DFT results

bilayer of GaSe-type GaInSe2 (Se-In-Ga-Se from the bottom) on SnSe2 in AbC BccB stacking, stacking order: bottom → top, anions: uppercase, in-plane lattices: strained to match; r²SCAN+rVV10 (remark: not checked against measurements); valence band maximum with respect to the top-side vacuum level, at 0.25 of the Γ→K distance -5.925 eV; wavefunction weight on layer 1 from the bottom at the valence band edge Ev 22 %; wavefunction weight on layer 2 from the bottom at the valence band edge Ev 78 %; conduction band minimum at M relative to the top vacuum level -4.997 eV; contribution of layer 1 from the bottom to the conduction band minimum 97 %; contribution of layer 2 from the bottom to the conduction band minimum 3 %